LaY4Ta2O12 [Cm]; WC (remark: doubtful: it includes the strain energy of another functional's geometry); excess enthalpy over a mechanical mixture of C2/m La5Ta2O12 and C2/m Y5Ta2O12: 16.03 meV per atom
La3Y2Ta2O12 [Cm]; WC (remark: doubtful: it includes the strain energy of another functional's geometry); excess enthalpy over a mechanical mixture of C2/m La5Ta2O12 and C2/m Y5Ta2O12: 26.25 meV per atom